At the HISS level, an Al interstitial in w-AlN (total spin moment of 1 μB in the 0 charge state and 0 μB in the -1 charge state, with a metastable structure in the 0 charge state) (remark: this method missed its lab check) shows a trap level E<sub>t</sub> − E<sub>v</sub> (−/0) of 5.62 eV and a trap depth E<sub>c</sub> − E<sub>t</sub> (−/0) of 0.99 eV.
At the DFT (r2SCAN) level, C on Si's site next to a vacancy of Si in 4H-SiC in P63mc (on the hexagonal site of Si and the hexagonal site of Si, net spin 1 μB at charge +1 and 0 μB at charge 0) (remark: the same atoms are lower as another defect; may be a broken-symmetry spin state; the spin is unsure; this method missed its lab check) shows a trap level E<sub>t</sub> − E<sub>v</sub> (0/+) of 0.03 eV and a trap depth E<sub>c</sub> − E<sub>t</sub> (0/+) of 2.58 eV.
According to DD-RSH-CAM, an Ir atom occupying a Zn lattice site in orthorhombic ordered Mg<sub>0.5</sub>Zn<sub>0.5</sub>O in Pmc2<sub>1</sub> (atomically ordered alloy) (remark: spin-orbit coupling matters here, and is left out; less sure for a partly filled d or f shell; the host's gap may be too wide) has a trap level E<sub>t</sub> − E<sub>v</sub> (2+/3+) of 1.72 eV, a trap depth E<sub>c</sub> − E<sub>t</sub> (2+/3+) of 4.01 eV, a trap level E<sub>t</sub> − E<sub>v</sub> (+/2+) of 2.75 eV, a trap depth E<sub>c</sub> − E<sub>t</sub> (+/2+) of 2.98 eV, a trap level E<sub>t</sub> − E<sub>v</sub> (0/+) of 3.92 eV and a trap depth E<sub>c</sub> − E<sub>t</sub> (0/+) of 1.81 eV.
At the HISS level, a defect pair of a La atom occupying a Hf lattice site and a C atom occupying an O lattice site in monoclinic HfO<sub>2</sub> in P2<sub>1</sub>/c (O site surrounded by 3 Hf atoms averaging 2.08 Å away, m<sub>tot</sub>(q = +1) = 2 μB, m<sub>tot</sub>(q = 0) = 1 μB, q = 0 not in its ground-state configuration) (remark: it has rearranged away from the named sites; one charge is never the lowest (negative U); this method missed its lab check) shows a trap level E<sub>t</sub> − E<sub>v</sub> (0/+) of 3.72 eV and a trap depth E<sub>c</sub> − E<sub>t</sub> (0/+) of 2.86 eV.
According to G₀W₀@r²SCAN + r²SCAN relaxation energies, a S atom occupying an O lattice site in normal spinel MgAl<sub>2</sub>O<sub>4</sub> (remark: the host's gap may be too narrow; not converged with the cell's size; not checked against measurements) has a trap level E<sub>t</sub> − E<sub>v</sub> (+/2+) of 2.19 eV and a trap level E<sub>t</sub> − E<sub>v</sub> (0/+) of 2.10 eV.
According to hybrid DFT (HSE06), Au on Si's site next to interstitial O in diamond cubic Si in Fd-3m (net spin 0 μB at charge +1 and 1 μB at charge 0) has a trap level E<sub>t</sub> − E<sub>v</sub> (0/+) of 0.28 eV and a trap depth E<sub>c</sub> − E<sub>t</sub> (0/+) of 0.86 eV.
According to DD-r²SCAN, a defect pair of a vacancy on the O sublattice and a N atom occupying an O lattice site in rhombohedral perovskite LaAlO<sub>3</sub> (lowest-energy configuration for each charge state) (remark: its two charges lie on unlike sites or axes; not checked against measurements) has a trap level E<sub>t</sub> − E<sub>v</sub> (0/+) of 4.22 eV.
At the G₀W₀@r²SCAN + r²SCAN relaxation energies level, interstitial Ta in monoclinic ZrO<sub>2</sub> (remark: a lower state may be missing; spin-orbit coupling matters here, and is left out; less sure for a partly filled d or f shell; the host's gap may be too narrow; not converged with the cell's size; not checked against measurements) shows a trap level E<sub>t</sub> − E<sub>v</sub> (−/0) of 4.74 eV.
At the DD-RSH-CAM level, an Au atom occupying a Zn lattice site in zincblende ZnS in F-43m (remark: spin-orbit coupling matters here, and is left out; less sure for a partly filled d or f shell; this method missed its lab check) shows a trap level E<sub>t</sub> − E<sub>v</sub> (0/+) of 0.62 eV, a trap depth E<sub>c</sub> − E<sub>t</sub> (0/+) of 3.47 eV, a trap level E<sub>t</sub> − E<sub>v</sub> (−/0) of 1.40 eV and a trap depth E<sub>c</sub> − E<sub>t</sub> (−/0) of 2.69 eV. Experimentally, ZnS (phase not stated) has a defect level above the valence band of 1200 meV (for Au, acceptor).
At the DFT (r2SCAN) level, a C atom occupying an O lattice site in hexagonal La<sub>2</sub>O<sub>3</sub> (total magnetization (μB): 2 for q = 0, 1 for q = -1) (remark: this method missed its lab check) shows a trap level E<sub>t</sub> − E<sub>v</sub> (−/0) of 2.30 eV and a trap depth E<sub>c</sub> − E<sub>t</sub> (−/0) of 1.92 eV.
According to rev-vdW-DF2, substrate-free 1L-InSe with one adsorbed Si atom (remark: such values missed their lab check) has a trap level E<sub>t</sub> − E<sub>v</sub> (+/2+) of 0.22 eV, a trap depth E<sub>c</sub> − E<sub>t</sub> (+/2+) of 1.25 eV and an ε(+2/+1) − E<sub>vac</sub> of -5.94 eV.
At the HISS level, C on Al's site next to a vacancy of O in α-Al2O3 in R-3c (net spin 0 μB at charge +3 and 1 μB at charge +2, in a metastable form at charge +2) (remark: it has rearranged away from the named sites; one charge is never the lowest (negative U); an unsure charge correction; this method missed its lab check) shows a trap level E<sub>t</sub> − E<sub>v</sub> (2+/3+) of 4.76 eV and a trap depth E<sub>c</sub> − E<sub>t</sub> (2+/3+) of 4.69 eV.
According to hybrid DFT (HSE06), an adatom of Ta on free-standing monolayer 2H-WS2 (remark: such values missed their lab check) has a trap level E<sub>t</sub> − E<sub>v</sub> (+/2+) of -0.27 eV, a trap depth E<sub>c</sub> − E<sub>t</sub> (+/2+) of 2.63 eV and an ε(+2/+1) − E<sub>vac</sub> of -6.38 eV.
At the r²SCAN+rVV10 with HSE06 band edges + a hydrogenic model with r²SCAN's band mass level, a Be atom occupying an Al lattice site in cubic ordered AlSb<sub>0.75</sub>As<sub>0.25</sub> in P-43m (atomically ordered alloy) (remark: spin-orbit coupling matters here, and is left out; this method missed its lab check) shows a trap level E<sub>t</sub> − E<sub>v</sub> (−/0) of 0.06 eV and a trap depth E<sub>c</sub> − E<sub>t</sub> (−/0) of 1.36 eV.
According to r²SCAN+rVV10 with spin–orbit coupling, H-adatom-decorated Cr_Mo in isolated 1L 2H-MoSe<sub>2</sub> (remark: the same atoms are lower as another defect; such values missed their lab check) has a trap level E<sub>t</sub> − E<sub>v</sub> (2−/−) of 2.07 eV, a trap depth E<sub>c</sub> − E<sub>t</sub> (2−/−) of -0.61 eV and an ε(-1/-2) − E<sub>vac</sub> of -3.41 eV.
At the r²SCAN+rVV10 with HSE06 band edges + a hydrogenic model with r²SCAN's band mass level, H on Se's site in rock-salt PbSe in Fm-3m (remark: spin-orbit coupling matters here, and is left out; this method missed its lab check) shows a trap level E<sub>t</sub> − E<sub>v</sub> (0/+) of 0.72 eV and a trap depth E<sub>c</sub> − E<sub>t</sub> (0/+) of 0.00 eV.
At the r²SCAN with HSE06 band edges level, interstitial Pd in BN in F-43m (remark: a lower state may be missing; not converged with the cell's size; less sure for a partly filled d or f shell; an unsure finite-size correction; the host's gap may be too narrow) shows a trap level E<sub>t</sub> − E<sub>v</sub> (0/2+) of 2.46 eV and a trap depth E<sub>c</sub> − E<sub>t</sub> (0/2+) of 3.33 eV.
According to DD-RSH-CAM + a hydrogenic model with r²SCAN's band mass, interstitial Na in cubic ordered AlSb<sub>0.125</sub>As<sub>0.875</sub> in F-43m (atomically ordered alloy) (remark: a lower state may be missing; this method missed its lab check) has a trap level E<sub>t</sub> − E<sub>v</sub> (0/+) of 1.75 eV and a trap depth E<sub>c</sub> − E<sub>t</sub> (0/+) of 0.03 eV.
At the hybrid DFT (HSE06) level, interstitial Pt in alpha-quartz SiO<sub>2</sub> in P3<sub>2</sub>21 (remark: a lower state may be missing; spin-orbit coupling matters here, and is left out; less sure for a partly filled d or f shell; the host's gap may be too narrow; this method missed its lab check) shows a trap level E<sub>t</sub> − E<sub>v</sub> (+/2+) of 1.88 eV.
At the hybrid DFT (HSE06) level, Mn on Ga's site next to Sn on Ga's site in wurtzite GaN in P63mc (in its lowest form at each charge) (remark: not checked against measurements) shows a trap level E<sub>t</sub> − E<sub>v</sub> (0/+) of 1.25 eV, a pressure coefficient of the energy separation from the VBM up to the (+1/0) level of 15 meV/GPa and a pressure coefficient of E<sub>C</sub> − ε(+1/0) of 23 meV/GPa.
According to HSE06 + a hydrogenic model with r²SCAN's band mass, a Te atom occupying a P lattice site in cubic ordered InAs<sub>0.25</sub>P<sub>0.75</sub> in P-43m (atomically ordered alloy) (remark: this method missed its lab check) has a trap level E<sub>t</sub> − E<sub>v</sub> (0/+) of 1.15 eV and a trap depth E<sub>c</sub> − E<sub>t</sub> (0/+) of 0.00 eV.
According to r²SCAN with HSE06 band edges, a Gd atom occupying a C lattice site in orthorhombic Si<sub>2</sub>CN<sub>4</sub> in Aea2 (remark: the host's gap may be too narrow; this method missed its lab check; 4f levels left out) has a trap level E<sub>t</sub> − E<sub>v</sub> (−/0) of 2.77 eV and a trap depth E<sub>c</sub> − E<sub>t</sub> (−/0) of 3.00 eV.
According to hybrid DFT (HSE06), a Ni atom occupying a Ba lattice site in rhombohedral BaTiO<sub>3</sub> (remark: less sure for a partly filled d or f shell; the host's gap is unsure; this method missed its lab check) has a trap level E<sub>t</sub> − E<sub>v</sub> (+/2+) of 0.42 eV, a trap depth E<sub>c</sub> − E<sub>t</sub> (+/2+) of 3.74 eV, a trap level E<sub>t</sub> − E<sub>v</sub> (0/+) of 1.41 eV, a trap depth E<sub>c</sub> − E<sub>t</sub> (0/+) of 2.75 eV, a trap level E<sub>t</sub> − E<sub>v</sub> (−/0) of 3.24 eV and a trap depth E<sub>c</sub> − E<sub>t</sub> (−/0) of 0.92 eV.
According to r²SCAN with HSE06 band edges, a Se atom occupying an O lattice site in ordered Hf<sub>0.5</sub>Zr<sub>0.5</sub>O<sub>2</sub> in P2<sub>1</sub> (ordered alloy, substitution at a 2a site surrounded by 2 zirconium, 1 hafnium and 1 oxygen atoms, on average 2.21 Å away) (remark: the host's gap may be too narrow) has a trap level E<sub>t</sub> − E<sub>v</sub> (0/2+) of 2.02 eV and a trap depth E<sub>c</sub> − E<sub>t</sub> (0/2+) of 3.69 eV.